| Compound | System | Functional | Remark | Reaction energy per H for filling the vacancy from H$_2$ gas (negative = favorable), charge state 0 when empty and +1 when filled, Fermi level at the CBM [eV] | Reaction energy per H for filling the vacancy from H$_2$ gas (negative = favorable), charge state +2 when empty and +1 when filled, Fermi level at the CBM [eV] |
|---|---|---|---|---|---|
| O vacancy capturing one H in amorphous Ga-Sn-O (Ga:Sn = 1:1) | mean over sites | HSE | a learned potential made the glass; not checked against measurements | -0.22 | -0.48 |
| O vacancy filled by one H in amorphous In-Ga-Mg oxide, In:Ga:Mg atomic ratio 1:1:1 | mean over sites | r²SCAN | a learned potential made the glass; not checked against measurements | -0.05 | -0.80 |